- trigonal CdHgTe2 [P3121, no. 152], neutral Cu interstitial defect, 36-atom cell, from the pure elements: DFT-r2SCAN formation energy E_f 1.30 eV
- BaMnGa3 [P4/mmm], Ge substituting for Ga, 1 in 18: MACE-MPA-0 (machine-learned potential) energy of substitution 0.01 eV